Computed values

formula, space group, system, method, remark, result, experimental value
Si₂Bi₃PO₁₄, "P1, No. 1", -, MACE-MPA-0 (machine-learned potential), -, shear modulus (Hill average) 29.68 GPa; Young's modulus (Hill average) 71.87 GPa; Poisson's ratio (Hill average) 0.211; longitudinal speed of sound in a polycrystal 3.774 km/s; transverse speed of sound in a polycrystal 2.285 km/s; elastic Debye temperature 314.2 K, -
In₂B₃Sb₅, "Fmm2, No. 42", under 0.5 GPa, rVV10, -, density of states within about 0.2 eV of the Fermi level 0.421 states/eV per atom, -
W3MoGeSi7, Cm, -, DFT (PBEsol), -, volume 13.6 Å³/atom, -
LiPSe₂, "Cm, No. 8", -, MACE-MPA-0+D3(BJ) (machine-learned potential), -, volume 19.2 Å³/atom, -
In₃TeSeS, "Cm, No. 8", +1% biaxial strain parallel to (100), PBE+D3(BJ), -, longest distance from S to its first shell of neighbours 2.591 Å; strain normal to the (100) plane -0.521 %, -
In2GaSbAs4, I-4, -, rev-vdW-DF2, -, density of states within about 0.2 eV of the Fermi level 0.271 states/eV per atom, -
Cu₂PtNiAl₄, "P4/mmm, No. 123", -, MACE-MPA-0 (machine-learned potential), without LO-TO splitting, highest zone-center phonon 333 cm-1, -
B20 FeSi, -, +1.6% uniaxial deformation along [111], GW (G0W0@PBEsol), doubtful: the gap is so narrow that the bands may be crossed or inverted, calculated band gap 0.12 eV, "unstrained FeSi (B20, P213): band gap 0.06 eV (approximate value)"
GeBiSbTe₄, "I4̄m2, No. 119", -, SCAN, doubtful: it includes the strain energy of another functional's geometry, formation energy 0.00 eV/atom, -
H₄MgCdO₄, -, 2D sheet, DFT (LDA), -, calculated smallest direct gap 2.600 eV, -
CuPt-ordered InGaSb₂, "R3m, No. 160", -, DFT (PBE), doubtful, elastic Debye temperature 204.9 K, -
In₅GaTe₂Se₄, "P3m1, No. 156", +1.5% uniaxial deformation along [112̄0], PBE+D3(BJ), -, volume 30.5 Å³/atom, -
AlTaO4, P-4m2, -, rSCAN, doubtful, hole mass (harmonic mean over directions) 1.038 m_e, -
Mg₂Zn₃S₅, "R3m, No. 160", -1.5% biaxial strain parallel to (0001), DFT (PBEsol), -, volume 20.1 Å³/atom, -
Al₅AsSb₄, "Imm2, No. 44", -, DFT (PBEsol), -, electron effective mass 0.11 m_e, -
Ti₂Ni₂AlSb, "R3m, No. 160", -, PET-OMat-S (machine-learned potential), without LO-TO splitting, highest zone-center phonon 317 cm-1, -